| crystal | space group | method | λ_dip (reflectance) [nm] | reflectance at the dip [%] |
|---|---|---|---|---|
| LaMgGa4 | P6/mmm | r²SCAN | 480 | 57 |
| AlFeIr2 | No. 123 | r²SCAN | 720 | 48 |
| AuLaSc | No. 129 | r²SCAN | 420 | 43 |
| As2BiCaO8 | No. 82 | r²SCAN | 740 | 5 |
| MgRu2Zr3 | No. 123 | r²SCAN | 400 | 43 |
| Bi4La3Rh3 | No. 220 | r2SCAN+rVV10 | 650 | 35 |
| AuHfRhZn | No. 119 | r²SCAN | 420 | 46 |
| AgAl3Y2Zn4 | No. 115 | r²SCAN | 480 | 50 |
| Rh4Ti3Zn | No. 166 | r²SCAN | 740 | 47 |
| B2 SmZn | - | r²SCAN | 400 | 49 |
| CuAgZn2 | P4/mmm | r²SCAN | 440 | 51 |
| SbSc4SeTe2 | No. 10 | r²SCAN | 490 | 28 |